GGA-PBEsol gives a (311) film of Li2O (about 14 Å thick, with Na for the outermost Li) a mean distance to the nearest neighbour of 1.919 Å, a height between the outermost atoms of 13.81 Å and a distance from a replaced site to the nearest atom of the rest of the film of 2.094 Å. r²SCAN gives Ba<sub>5</sub>Mg(100) (No. 12) (13.6 Å thick film) a mean distance to the nearest neighbour of 3.837 Å, a distance between the film's outermost nuclei of 11.45 Å and a shortest distance between two atoms of 3.681 Å. HSE06 gives the (10-10) surface of Zn6Se5Te (P31m) (12.1 Å film) a mean distance to the nearest neighbour of 2.440 Å, a distance between the film's outermost nuclei of 10.55 Å and a shortest distance between two atoms of 2.372 Å. r²SCAN gives PbClI(100) (No. 129) (7.1 Å thick film) a mean distance to the nearest neighbour of 2.995 Å, a distance between the film's outermost nuclei of 6.260 Å and a shortest distance between two atoms of 2.811 Å. r²SCAN predicts that the (010) surface of RhPtGe2 (Pmn21) (5.5 Å film) has a mean distance to the nearest neighbour of 2.432 Å, a distance between the film's outermost nuclei of 4.721 Å and a shortest distance between two atoms of 2.401 Å. HSE06 gives the (001) face of spodumene (LiAlSi<sub>2</sub>O<sub>6</sub>) (7.4 Å thick film) a mean distance to the nearest neighbour of 1.656 Å, a distance between the film's outermost nuclei of 6.864 Å and a shortest distance between two atoms of 1.545 Å. GGA-PBEsol predicts that the (010) surface of GdSi (Pnma) (5.8 Å film) has a mean distance to the nearest neighbour of 2.691 Å, a distance between the film's outermost nuclei of 3.939 Å and a shortest distance between two atoms of 2.391 Å. GGA-PBEsol predicts that a (100) film of CoAu2Zn5 (about 8 Å thick (on the ordered crystal's own axes), with Pt for the outermost Au) has a mean distance to the nearest neighbour of 2.504 Å, a height between the outermost atoms of 6.133 Å and a distance from a replaced site to the nearest atom of the rest of the film of 2.557 Å. r²SCAN gives Sc<sub>6</sub>PtSe<sub>5</sub>(010) (No. 12) (11.5 Å thick film) a mean distance to the nearest neighbour of 2.625 Å, a distance between the film's outermost nuclei of 9.956 Å and a shortest distance between two atoms of 2.488 Å. GGA-PBEsol gives MnFe<sub>4</sub>Ni(010) (No. 38) (7.1 Å thick film) a mean distance to the nearest neighbour of 2.358 Å, a distance between the film's outermost nuclei of 5.973 Å and a shortest distance between two atoms of 2.253 Å. GGA-PBEsol gives a (11-20) film of Ba4CaTe5 (about 10 Å thick ({110} on the underlying cubic axes), with Pb for the outermost Ba) a mean distance to the nearest neighbour of 3.078 Å, a height between the outermost atoms of 7.347 Å and a distance from a replaced site to the nearest atom of the rest of the film of 2.988 Å. GGA-PBEsol gives the (010) surface of V4Ni2P3 (Amm2) (15.7 Å film) a mean distance to the nearest neighbour of 2.298 Å, a distance between the film's outermost nuclei of 14.24 Å and a shortest distance between two atoms of 2.181 Å. GGA-PBEsol gives the (110) surface of Hf2MnRh (Fm-3m) (9.0 Å film) a mean distance to the nearest neighbour of 2.693 Å, a distance between the film's outermost nuclei of 6.812 Å and a shortest distance between two atoms of 2.636 Å. HSE06 gives CdSbO<sub>2</sub>Cl(110) (No. 11) (6.6 Å thick film) a mean distance to the nearest neighbour of 2.149 Å, a distance between the film's outermost nuclei of 5.699 Å and a shortest distance between two atoms of 1.956 Å. r2SCAN+D3(BJ) gives a free-standing 2D crystal of NbCoTe<sub>2</sub> (No. 156) (thickness of 3 layers) a mean distance to the nearest neighbour of 2.495 Å, a height between the outermost atoms of 17.40 Å and a mean spacing of the layers of 6.864 Å. rVV10 predicts that a (11-20) film of MgHgI2 (about 8 Å thick (on the ordered crystal's own axes), with Cl for the outermost I) has a mean distance to the nearest neighbour of 2.732 Å, a height between the outermost atoms of 6.842 Å and a distance from a replaced site to the nearest atom of the rest of the film of 2.391 Å. GGA-PBEsol predicts that a (100)-oriented surface of RbK2NbO4 (rubidium potassium niobium oxide) (#121) (8.9 Å film) has a mean distance to the nearest neighbour of 2.128 Å, a distance between the film's outermost nuclei of 7.882 Å and a shortest distance between two atoms of 1.839 Å. r²SCAN predicts that SrPd<sub>2</sub>In(10-10) (No. 194) (4.0 Å thick film) has a mean distance to the nearest neighbour of 2.716 Å, a distance between the film's outermost nuclei of 3.320 Å and a shortest distance between two atoms of 2.690 Å. HSE06 predicts that KPbF<sub>2</sub>Br(100) (No. 63) (5.9 Å thick film) has a mean distance to the nearest neighbour of 2.553 Å, a distance between the film's outermost nuclei of 6.778 Å and a shortest distance between two atoms of 2.243 Å. GGA-PBEsol predicts that KEuPdO<sub>3</sub>(100) (No. 12) (12.6 Å thick film) has a mean distance to the nearest neighbour of 2.165 Å, a distance between the film's outermost nuclei of 10.38 Å and a shortest distance between two atoms of 1.959 Å. r²SCAN predicts that CaCl2-type platinum dioxide(001) (7.9 Å thick film) has a mean distance to the nearest neighbour of 1.961 Å, a distance between the film's outermost nuclei of 6.390 Å and a shortest distance between two atoms of 1.938 Å. r²SCAN predicts that YbGa<sub>2</sub>Al<sub>2</sub>(100) (No. 139) (4.1 Å thick film) (remark: doubtful) has a mean distance to the nearest neighbour of 2.698 Å, a distance between the film's outermost nuclei of 2.327 Å and a shortest distance between two atoms of 2.594 Å. r2SCAN+D3(BJ) gives a free-standing 2D crystal of Ga<sub>2</sub>SeS (No. 6) (thickness of 2 layers) a mean distance to the nearest neighbour of 2.362 Å, a height between the outermost atoms of 12.75 Å and a mean spacing of the layers of 7.931 Å. r²SCAN gives LaAuZn<sub>2</sub>Si(010) (No. 44) (12.7 Å thick film) a mean distance to the nearest neighbour of 2.618 Å, a distance between the film's outermost nuclei of 11.13 Å and a shortest distance between two atoms of 2.407 Å. r²SCAN gives a (0001)-oriented surface of Pt2AuTe3 (platinum gold telluride) (#164) (10.2 Å film) a mean distance to the nearest neighbour of 2.660 Å, a distance between the film's outermost nuclei of 8.045 Å and a shortest distance between two atoms of 2.631 Å. GGA-PBEsol gives a (110) film of CaLaS2 (about 12 Å thick ({100} on the underlying cubic axes), with Sr for the outermost Ca) a mean distance to the nearest neighbour of 2.817 Å, a height between the outermost atoms of 8.872 Å and a distance from a replaced site to the nearest atom of the rest of the film of 2.864 Å. GGA-PBEsol predicts that CoPdNi<sub>5</sub>(11-20) (No. 160) (3.8 Å thick film) has a mean distance to the nearest neighbour of 2.339 Å, a distance between the film's outermost nuclei of 2.814 Å and a shortest distance between two atoms of 2.200 Å. r²SCAN predicts that ScTaN<sub>2</sub>(11-20) (No. 194) (7.6 Å thick film) has a mean distance to the nearest neighbour of 2.097 Å, a distance between the film's outermost nuclei of 6.243 Å and a shortest distance between two atoms of 1.959 Å. GGA-PBEsol predicts that Mn<sub>2</sub>ZnC(11-20) (No. 160) (5.6 Å thick film) has a mean distance to the nearest neighbour of 2.028 Å, a distance between the film's outermost nuclei of 4.262 Å and a shortest distance between two atoms of 1.845 Å. GGA-PBEsol predicts that Ta<sub>3</sub>Nb<sub>4</sub>Co<sub>6</sub>(10-11) (No. 166) (8.4 Å thick film) has a mean distance to the nearest neighbour of 2.486 Å, a distance between the film's outermost nuclei of 7.535 Å and a shortest distance between two atoms of 2.358 Å. GGA-PBEsol predicts that a (110)-oriented film of Sr<sub>2</sub>MgZn (roughly 8 Å in thickness, outermost Mg sites occupied by Ga) has a mean distance to the nearest neighbour of 3.283 Å, a height between the outermost atoms of 5.602 Å and a distance from a replaced site to the nearest atom of the rest of the film of 3.232 Å. GGA-PBEsol gives the (100) surface of V8Ni (I4/mmm) (13.0 Å film) a mean distance to the nearest neighbour of 2.498 Å, a distance between the film's outermost nuclei of 11.45 Å and a shortest distance between two atoms of 2.435 Å.